DFT results

| crystal | space group | functional | remark | magnetic moment per atom [Bohr magnetons per atom] |
|---|---|---|---|---|
| Rb7Th2Se8 | P-1 | r2SCAN | - | 0.00 |
| KTi2F6 | Fm-3m | r2SCAN | - | 0.33 |
| Sn4PS2Cl | C2 | r2SCAN+rVV10 | - | 0.00 |
| Cs5NiO4 | P21/c | r2SCAN+U | the magnetic order is undecided | 0.15 |
| TiSBr | Pmmn | r2SCAN+rVV10 | - | 0.00 |
| Ca2HgSb2 | Cmc21 | r2SCAN+rVV10 | - | 0.00 |
| V3Mo7Se18 | R-3m | r2SCAN | the magnetic order is undecided | 0.11 |
| Ni(ClO3)2 (nickel(II) chlorate) | P21 | r2SCAN+U | the magnetic order is undecided | 0.22 |
| Mg2TaVO6 | R3 | r2SCAN+U | - | 0.00 |
| Pb2FeRuO6 | R3 | HSE06 | - | 0.00 |
| In(TeO3)F | Pnma | r2SCAN+rVV10 | - | 0.00 |
| WRe3 | P63/mmc | r2SCAN | - | 0.00 |
| ZnMnO2 | I-42d | r2SCAN+U | - | 0.00 |
| Bi4Sb2Te3 | P-3m1 | r2SCAN+D4 | - | 0.00 |
| MgSiAs2 | C222 | r2SCAN | - | 0.00 |
| MgCd4S5 | I-4 | r2SCAN+rVV10 | - | 0.00 |